First-principles data

crystal, case, functional, remark, result
OH-terminated amorphous SiO₂ (4.1 OH nm⁻²), "reaction Mo(cht)(CO)3 → Mo(cht)(CO)2* + CO (Mo(cht)(CO)3 = tricarbonyl(cycloheptatriene)molybdenum) at a full inhibitor layer of (dimethylamino)trimethylsilane (bound by SiMe3(NMe2) + H* → SiC3H9* + C2H7N; 2.8 per nm²), less one molecule per cell,, 1.45 nm² surface unit cell, gas-phase pressure of 10 Pa", transition-state theory on optB88-vdW//r2SCAN+rVV10, "not checked against measurements; from a constrained structure, not a true saddle; one patch of a glass that a learned potential made; the slab has a lower form; with estimated vibrations", Arrhenius activation energy of the reaction from the adsorbed state (250 °C) 2.00 eV; log10 of the rate constant of the reaction from the adsorbed state in s⁻¹ (250 °C) -6.5; log10 of the reverse rate constant in s⁻¹ (250 °C) 6.8; log10 of the reaction probability per collision (250 °C) -15.9
clean Ru(0001) surface, "reaction RuO4 → RuO3* + O* at a full inhibitor layer of CF3COOH (bound by CF3COOH → C2O2F3* + ½ H2; 6.3 per nm²), less one molecule per cell,, 1.57 nm² surface unit cell, gas-phase pressure of 10 Pa", transition-state theory on optB88-vdW//r2SCAN+rVV10, "not checked against measurements; from a constrained structure, not a true saddle; the inhibitors move aside, over an unknown barrier; the rate leaves out the wait in a deeper state, so may be far too fast; the top may be a constrained point on the way into the layer; with estimated vibrations", Arrhenius activation energy of the reaction from the adsorbed state (250 °C) 0.96 eV; log10 of the rate constant of the reaction from the adsorbed state in s⁻¹ (250 °C) 2.8; log10 of the reverse rate constant in s⁻¹ (250 °C) -33.2; log10 of the reaction probability per collision (250 °C) -10.7
amorphous Al2O3 with 7.2 OH per nm², "reaction O-[C4H11Si]* + MoCl5 → O-MoCl4* + [C4H11Si]Cl at a full inhibitor layer of butylsilane (bound by SiH3(nBu) + H* → SiC4H11* + H2; 2.7 per nm²), 1.11 nm² cell, gas at 10 Pa", transition-state theory on r2SCAN+rVV10, not checked against measurements; an unconfirmed saddle; one patch of a glass that a learned potential made; the slab has a lower form; with estimated vibrations, Arrhenius activation energy of the reaction from the adsorbed state (400 °C) 0.69 eV; log10 of the prefactor of the reaction from the adsorbed state in s⁻¹ (400 °C) 13.2; log10 of the rate constant of the reaction from the adsorbed state in s⁻¹ (400 °C) 8.0; log10 of the reverse rate constant in s⁻¹ (400 °C) 8.5; log10 of the reaction probability per collision (400 °C) -3.4
amorphous Si3N4 with 4.3 NH2 and 4.3 NH per nm², "reaction Mo(MeCp)(CO)2(NO) → Mo(MeCp)(CO)(NO)* + CO (Mo(MeCp)(CO)2(NO) = dicarbonyl(methylcyclopentadienyl)(nitrosyl)molybdenum), 1.16 nm² cell, gas at 10 Pa", transition-state theory on r2SCAN+rVV10, this method missed its lab check on sticking probabilities; its edge-sharing tetrahedra may be unusually reactive; one patch of a glass that a learned potential made; the slab has a lower form, Arrhenius activation energy of the reaction from the adsorbed state (250 °C) 1.26 eV; log10 of the prefactor of the reaction from the adsorbed state in s⁻¹ (250 °C) 12.5; log10 of the rate constant of the reaction from the adsorbed state in s⁻¹ (250 °C) 0.4; log10 of the reverse rate constant in s⁻¹ (250 °C) 7.3; log10 of the reaction probability per collision (250 °C) -10.3
clean Mo(110) surface, "reaction MoO2(acac)2 → MoO(acac)2* + O* (MoO2(acac)2 = bis(acetylacetonato)dioxomolybdenum) at a full inhibitor layer of aniline (bound by aniline → C6H6N* + ½ H2; 2.6 per nm²), 1.54 nm² surface unit cell, gas-phase pressure of 10 Pa", transition-state theory on optB88-vdW//r2SCAN+rVV10, "not checked against measurements; from a constrained structure, not a true saddle; with estimated vibrations", "Arrhenius activation energy of the reaction from the adsorbed state (250 °C) 0.91 eV; log10 of the rate constant of the reaction from the adsorbed state in s⁻¹ (250 °C) 0.7; log10 of the reverse rate constant in s⁻¹ (250 °C) -1.1; log10 of the forward rate per site in s⁻¹, ignoring the reverse reaction (250 °C) -2.0"
clean W(110) surface, "reaction Zr(NMe2)4 → C8H23N4Zr* + H* (by C-H scission; Zr(NMe2)4 = tetrakis(dimethylamido)zirconium), 1.13 nm² surface unit cell, gas-phase pressure of 10 Pa", transition-state theory on rev-vdW-DF2//r2SCAN+rVV10, this method missed its lab check on sticking probabilities, Arrhenius activation energy of the reaction from the adsorbed state (250 °C) 0.26 eV; log10 of the rate constant of the reaction from the adsorbed state in s⁻¹ (250 °C) 10.7; log10 of the reverse rate constant in s⁻¹ (250 °C) 1.5; log10 of the reaction probability per collision (250 °C) 0.0
OH-terminated amorphous HfO₂ (6.7 OH nm⁻²), "reaction O-H* + ZrCl4 → O-ZrCl3* + HCl, 1.19 nm² surface unit cell, gas-phase pressure of 10 Pa", transition-state theory on rev-vdW-DF2//r2SCAN+rVV10, this method missed its lab check on sticking probabilities; includes a surface proton's move; one patch of a glass that a learned potential made; with estimated vibrations, Arrhenius activation energy of the reaction from the adsorbed state (250 °C) 0.81 eV; log10 of the rate constant of the reaction from the adsorbed state in s⁻¹ (250 °C) 5.1; log10 of the reverse rate constant in s⁻¹ (250 °C) 10.9
clean Cu(111) surface, "reaction Hf(OtBu)4 → C16H35HfO4* + H* (by C-H scission; Hf(OtBu)4 = tetrakis(tert-butoxo)hafnium) at a full inhibitor layer of butylphosphonic acid (bound by BuPO3H2 → PC4H10O3* + ½ H2; 5.4 per nm²), 1.48 nm² surface unit cell, gas-phase pressure of 10 Pa", transition-state theory on rev-vdW-DF2//r2SCAN+rVV10, "not checked against measurements; a surface atom is drawn up, over an unknown barrier; from a constrained structure, not a true saddle; with estimated vibrations", Arrhenius activation energy of the reaction from the adsorbed state (250 °C) 3.08 eV; log10 of the rate constant of the reaction from the adsorbed state in s⁻¹ (250 °C) -18.1; log10 of the reaction probability per collision (250 °C) -35.0
TiN(100) (clean surface), "reaction [C5H4N]* + Ru(EtCp)2 → EtCp* + [C5H4N]Ru(EtCp)* (Ru(EtCp)2 = bis(ethylcyclopentadienyl)ruthenium) at a full inhibitor layer of pyridine (bound by pyridine → C5H4N* + ½ H2; 4.5 per nm²), 1.78 nm² surface unit cell, gas-phase pressure of 10 Pa", transition-state theory on rev-vdW-DF2//r2SCAN+rVV10, "not checked against measurements; from a constrained structure, not a true saddle; with estimated vibrations", Arrhenius activation energy of the reaction from the adsorbed state (250 °C) 8.46 eV; log10 of the rate constant of the reaction from the adsorbed state in s⁻¹ (250 °C) -68.0; log10 of the reaction probability per collision (250 °C) -81.6